orthorhombic MgCdZnHgS₄ (Pmm2) / PET-OMAD-S (machine-learned potential) / polycrystalline shear modulus in the Voigt-Reuss-Hill approximation 19.32 GPa / VRH Young's modulus 52.53 GPa / isotropic Poisson ratio (VRH) 0.359 / vL (polycrystal) 4.268 km/s / polycrystalline transverse sound velocity 2.001 km/s / elastic Debye temperature θD 236.4 K